DFT results

a free-standing (110) film of 10 cation layers cut from rock salt (Fm-3m) GaN, 2×2 cell, with 3 H2O taken up on each face per 50 Å² cell by r2SCAN on r2SCAN+rVV10 geometries (remark: not checked against measurements; the film's outer layers changed phase; sensitive to the arrangement of H) → magnitude of the vacuum-level step across the film 0.01 eV
free-standing GeO2 in the rutile structure (P42/mnm, (100) slab, thickness = 6 cation layers), cell: 2×2, cell area: 51 Å², H2O uptake: 5 per face per cell by PBEsol on r2SCAN+rVV10 geometries (remark: not checked against measurements; some molecules are loosely bound and turn easily; sensitive to the arrangement of H) → magnitude of the vacuum-level step across the film 0.01 eV
a free-standing (100) film of 6 cation layers cut from cubic (Fm-3m) HfO2, with 1 H2O taken up on each face per 25 Å² cell by r2SCAN+rVV10 (remark: not checked against measurements; the film left that phase as it relaxed, and what it became depends on the search; sensitive to the arrangement of H) → magnitude of the vacuum-level step across the film 0.00 eV
freestanding Hf0.5Zr0.5O2 membrane with (101) faces and 5 cation layers, derived from the tetragonal P42/nmc polymorph, indexed using lattice parameters 3.6, 3.6 and 5.2 Å, alternating planes of hafnium and zirconium, uptake of 5 H2O per 45 Å² cell on each face by r2SCAN+rVV10 (remark: not checked against measurements; it may have no barrier to the lower form; some molecules are loosely bound and turn easily; sensitive to the arrangement of H; only metastable) → magnitude of the vacuum-level step across the film 0.89 eV